Simulation summary

Crystal, Symmetry, Case, Method, Remark, Result
tetragonal (P42/nmc) ZrO2:Mg with Mg at a cation-site fraction of 3.12% and compensating V_O at an O-site fraction of 1.56%, -, "clamped to the polar phase's (111) plane at 0% biaxial strain, in its own lowest orientation, one quasi-random Zr31MgO63 cell", HSE06 on r2SCAN+rVV10 geometries, the same calculation in r2SCAN+rVV10 missed its lab check, ΔE vs. polar Pca21 film 22.1 meV per formula unit
W(OH) on W(110), -, -, rev-vdW-DF2, -, total net Bader charge summed over the adsorbate atoms -0.05 e; adsorption-induced work function change at a coverage of one adsorbate per 1.14 nm² -0.16 eV; harmonic ν_max of the adsorbate 3707 cm-1
gas-phase dissociative ionization e⁻ + Te(vinyl)Cl → TeCl⁺ + C2H3 + 2 e⁻, -, -, CCSD(T)//ωB97X-D3(BJ), not checked against measurements, thermochemical threshold at 0 K 11.45 eV
the gas-phase dissociative electron attachment e⁻ + In(NH2) → In + NH2⁻, -, -, B2GP-PLYP-D3(BJ)//ωB97X-D3(BJ), not checked against measurements, thermochemical threshold at 0 K 2.41 eV
silicon–germanium neutral-atom pair in isolation, -, "lowest electronic state found, positive if the Ge end is positive", scalar-relativistic r2SCAN, -, dipole at 1.1 Å internuclear separation -0.07 D; dipole at 1.2 Å internuclear separation -0.06 D; dipole at 1.3 Å internuclear separation -0.05 D; dipole at 1.4 Å internuclear separation -0.03 D; dipole at 1.5 Å internuclear separation -0.03 D; dipole at 1.6 Å internuclear separation -0.02 D
"Si0.5Ge0.5(100)-(2×1), with one H on each dimer atom", -, "etch step (*Ge)(*GeH)(*Si)SiH + HF(g) → (*Ge)(*Si)SiHF + *GeH2 (HF breaking the Si-Ge dimer bond), at a site where one Si atom starts bonded to H at 1.49, Si at 2.36, Ge at 2.40, Ge at 2.45 Å, 1.22 nm² cell", rev-vdW-DF2//r2SCAN+rVV10, not checked against measurements; one random arrangement of the alloy, initial-state adsorption energy E_ads (negative values indicate binding) -0.19 eV; reaction energy ΔE_r from the isolated reactants to the product -1.07 eV
3-atom platinum cluster on the bare (001) face of β-Mo2N, -, "lowest form found, unreacted with the surface", r2SCAN+rVV10, this method missed its lab check; rests on an intact structure that is metastable against reacting with the surface; the slab's magnetism may be an artefact; the flat form isn't level, energy gain per atom on clustering of isolated adatoms (positive if clustering is favorable) -0.22 eV; detachment energy of one atom to an isolated adatom 0.82 eV; energy per atom above the bulk-metal reference 0.20 eV; cluster binding energy per atom with respect to atoms in vacuum (> 0 if bound) 5.91 eV
"substrate-free HfO2 film 3 cation layers thick, cut parallel to the (210) plane of the antipolar Pbca crystal", -, "indexed on a 10.0 × 5.2 × 5.0 Å cell, bare", r2SCAN+rVV10, not checked against measurements, parent bulk phase energy with the monoclinic (P21/c) bulk set to zero 24.0 meV per cation
non-crystalline TiO2 with 4.1 surface OH groups per square nanometer, -, "reaction O-H* + Ru(chd)(CO)3 → O-Ru(CO)3(chd·H)* (Ru(chd)(CO)3 = tricarbonyl(1,3-cyclohexadiene)ruthenium), 1.46 nm² cell", optB88-vdW//r2SCAN+rVV10, r2SCAN+rVV10 missed its lab check on barriers; one patch of a glass that a learned potential made, barrier height measured from the adsorbed state 0.90 eV; E_TS relative to the separated reactants -0.22 eV
ZrO2 in the monoclinic P21/c phase with cation-site fractions of 12.5% Al and 6.25% Ti and a compensating O-site vacancy fraction of 3.12%, -, "stress-free, one quasi-random Zr26Al4Ti2O62 cell", DFT (LDA), not checked against measurements, tr(ε_∞)/3 5.09
"Cu2O(100) model of the Cu native oxide, with 5.6 bridging OH sites per nm²", -, "reaction C3H9OSi* + H2O → C3H10OSi + OH* at a full inhibitor layer of (dimethylamino)trimethylsilane (bound by SiMe3(NMe2) + H* → SiC3H9* + C2H7N; 2.8 per nm²), 1.43 nm² cell", HSE06-D3(BJ)//r2SCAN+rVV10, r2SCAN+rVV10 missed its lab check on layers' densities and losses; the gaseous product is hardly bound there, "reaction energy before product desorption, relative to the separated reactants 0.82 eV"
amorphous La2Si2O7 with one added Al atom, -, "charge +2, Fermi level at mid-gap, mean over cells' lowest sites", HSE06 on r2SCAN geometries, not checked against measurements; a learned potential made the glass; charge or spin leaves the guest in some cells, insertion energy relative to an isolated Al atom -4.96 eV
"α-quartz SiO2(0001) with 9.7 geminal silanols per nm², then modified (OH replaced by Cl: 0.7 per nm²)", -, "recoil ejection of Cl from the surface, kick along the outward normal to the Cl atom, which has 1 Cl-Si bond to the surface and is outermost, 1.44 nm² cell at 0 K, one trajectory after a recoil of 6.31 eV", r2SCAN molecular dynamics, -, potential energy change at 8.8 fs 0.87 eV; potential energy change at 19.3 fs 2.22 eV; potential energy change at 31.3 fs 3.35 eV; potential energy change at 46.3 fs 4.16 eV; potential energy change at 64.3 fs 4.72 eV; potential energy change at 85.3 fs 5.10 eV
diamond cubic Si, Fd-3m, "O on Si's site, charge 0, C2v symmetry, local vibrational mode: the 2nd highest of 2, mostly of atoms other than the defect's O", HSE06 at r2SCAN's lattice, -, harmonic frequency calculated in the 64-atom host supercell with one k-point 552 cm-1
amorphous gallium-zinc oxide (1:1 Ga:Zn), -, "Ga atom (bonded to 4 O; to 5 O without the defect; 3.51 Å from the defect) at an O vacancy holding one H (charge +1; as H on metal; the missing O was bonded to 1 Ga and 3 Zn; nearest metals Zn at 1.7 Å, Zn at 1.8 Å, Zn at 2.6 Å, Ga at 3.2 Å and Ga at 3.2 Å)", LAK on r2SCAN geometries, such values missed their lab check; a learned potential made the glass; includes a lasting rearrangement of the glass, C_Q(⁷¹Ga) -21.7 MHz
surface reaction Ti(CH3)(NH2)Cl3* + H* ⟶ Ti(NH2)Cl3* + CH4* on the N/Ti-terminated TiN(100) slab, -, -, harmonic transition-state theory on r2SCAN+rVV10//rev-vdW-DF2, the same calculation in rev-vdW-DF2 missed its lab check on barriers, "log10 k_fwd (s⁻¹ per site, unit coverages) at 200 °C -2.8; log10 k_fwd (s⁻¹ per site, unit coverages) at 300 °C -0.2; log10 k_fwd (s⁻¹ per site, unit coverages) at 400 °C 1.7; common logarithm of the rate constant of the back reaction in s⁻¹ per site, at 300 °C and unit coverages -11.6"
"polar orthorhombic (space group No. 29) ZrO2 with Sc on 6.25% of cation sites, compensating V_O on 1.56% and uncompensated V_O on 1.56% of O sites", -, "stress-free, one quasi-random Zr30Sc2O62 cell", HSE06 on r2SCAN+rVV10 geometries, not checked against measurements, calculated E_g (counting any defect levels) 2.2 eV
F on O's site in amorphous In-Ga-Zn oxide (In:Ga:Zn = 4:1:1), -, "charge +1, as a fluoride ion, with F bonded to In at 2.26 Å, In at 2.26 Å, Zn at 2.32 Å", DFT-r2SCAN, a learned potential made the glass, "highest defect-mode frequency in the harmonic, fixed-host approximation 281 cm-1; Bader charge q_Bader of that F -0.80 e"
the gas-phase reaction MoOF4 + SiH(OSiH3)3 → Mo(Si(OSiH3)3)(OH)F4, -, second reactant: a molecular model of a hydride; surface modeled: silica, PBE0-D3(BJ)//ωB97X-D3(BJ), "not checked against measurements; a species has a lower, rearranged form", heat of reaction ΔH at 298 K 84.2 kJ/mol
gas-phase negative ion formation via e⁻ + SnCl2Br2 → SnClBr2 + Cl⁻, -, -, PBE0-D3(BJ)//ωB97X-D3(BJ), not checked against measurements, thermochemical threshold at 0 K -0.10 eV
amorphous indium gallium zinc oxide with an atomic ratio of In:Ga:Zn = 4:2:3, -, "Ga atom (bonded to 4 O; 3.03 Å from the defect) at an O vacancy holding one H (charge +1; as H on metal; the missing O was bonded to 1 In, 1 Ga and 2 Zn; nearest metals Zn at 1.9 Å, Zn at 2.0 Å, Ga at 2.9 Å, Ga at 3.0 Å and In at 3.7 Å)", DFT-r2SCAN, "not checked against measurements; a learned potential made the glass; includes a lasting rearrangement of the glass; without the cell's charged background, about 0.2 eV higher per unit of positive charge; with the core hole its sign may differ", "Ga 1s binding energy shift without final-state effects, relative to the Ga average in the defect-free film 0.34 eV; Ga 1s binding energy shift in the initial-state approximation, relative to the same atom without the defect 0.08 eV"
lithium niobate, R3c, "LiNbO3-type structure, in compression along [0001], other stresses relaxed", DFT-r2SCAN, -, transverse strain along [2-1-10] at 12% compressive strain 3.6 %; transverse strain along [2-1-10] at 14% compressive strain 4.1 %; transverse strain along [2-1-10] at 16% compressive strain 4.5 %
fluorinated m-ZrO2(-111) with 18.0 F/nm², -, "reaction Zr* + 4 F* + pyridine(g) → Zr vacancy + ZrF4(py)(g) (py = pyridine) at a top Zr atom (originally bonded to already come out onto the surface, 6.4 Å from its site, and has 6 F), in a rebuilt form of the surface, 1.33 nm² cell", rev-vdW-DF2//r2SCAN+rVV10, "not checked against measurements; the surface has many rebuilt forms, and lower ones may exist; the surface is metastable, as it has a lower form", ΔE_rxn per atom removed (overall reaction) 1.01 eV
"strontium-doped ZrO2 in the polar Pca2_1 phase, Sr on 6.25% of cation sites with compensating V_O on 3.12% of O sites", -, "stress-free, one quasi-random Zr30Sr2O62 cell", r2SCAN+rVV10, not checked against measurements, lattice parameter a 5.293 Å; unit-cell parameter b 5.067 Å; unit-cell edge c 5.134 Å